Calculated properties

formula & space group & system & expt. & theory & remark & result \\
\hline
IrCo₄(001) surface & C2/m, #12 & 16.1 Å thick film & - & GGA-PBE & - & mean distance to the nearest neighbour 2.475 Å; distance between the film's outermost nuclei 14.95 Å; shortest distance between two atoms 2.448 Å \\
MnCoAl₂ & - & (110) slab, roughly 8 Å in thickness, outermost Al sites occupied by Sn & - & GGA-PBEsol & - & net moment 0.6 μB/atom \\
orthorhombic NiSi(001) surface & Pnma, #62 & 5.6 Å thick film & - & GGA-PBE & - & mean distance to the nearest neighbour 2.256 Å; distance between the film's outermost nuclei 4.175 Å; shortest distance between two atoms 2.239 Å \\
RuNiSnSi & Pmn21 & (100) surface, 3.7 Å film & - & r²SCAN & - & surface energy 1.4 J/m2 \\
Hf₂Zr₂C₃N & R-3m, #166 & - & - & BLYP & - & density of states within about 0.4 eV of the Fermi level 0.161 states/eV per atom \\
CoNi₂Si₆(10-10) surface & P-3m1, #164 & 9.9 Å thick film & - & GGA-PBE & - & surface energy 1.5 J/m2 \\
ZnAl₂Se₂Te₂ & C2, #5 & Si(Al) defect (site 1 of 2), x_Si = 10% & - & GGA-PBEsol & - & lattice constant a 8.134 Å; lattice constant b 11.16 Å; lattice constant c 5.808 Å; mean distance from the doped site to its 4 nearest neighbours 2.544 Å; change in volume per atom 0.030 % \\
SrAg₂O₂ & I4₁/amd, #141 & - & - & GGA-PBE & - & mean electron mass 0.89 m_e \\
auricupride (AuCu₃) & - & - & a = 3.75 Å (L1_2) & GGA-PBEsol & - & lattice constant a 3.715 Å \\
Li2MnCoAs2 & P-4m2 & (001) surface, 12.5 Å film & - & GGA-PBE & doubtful & surface energy 0.3 J/m2 \\
CdZrCSe & P3m1 & (11-20) surface, 6.0 Å film & - & GGA-PBE & - & surface energy 0.4 J/m2 \\
ordoñezite (ZnSb₂O₆) & - & (100) facet, 7.0 Å thick film & - & PET-OMAD-S (machine-learned potential) & - & surface energy 1.2 J/m2 \\